Calculated properties

Calculations on a neutral vacancy on the zinc sublattice in La3Zn2Sn2 (space group Immm) (periodic cell with 35 atoms) with DFT (r2SCAN) yield a mean radial displacement of the defect's first coordination shell (positive outward) of -0.030 Å and a maximum change in position of a host atom of 0.132 Å.